Calculated properties

InMnI3, slab model of the (110) surface, about 8 Å thick (on the ordered crystal's own axes), with Br for the outermost I
functional: HSE
calculated Eg: 3.0 eV

ordered La3Sb0.5As1.5Bi (space group No. 5)
functional: vdW-DF2
calculated Eg: 0.0 eV

ordered Mg0.5Cd0.5S0.5Se0.5 (space group No. 8), (010) surface, 4.2 Å film
functional: HSE
calculated Eg: 3.7 eV

HfZrCSi, slab model of the (110) surface, about 12 Å thick (on the ordered crystal's own axes)
functional: HSE
calculated Eg: 0.0 eV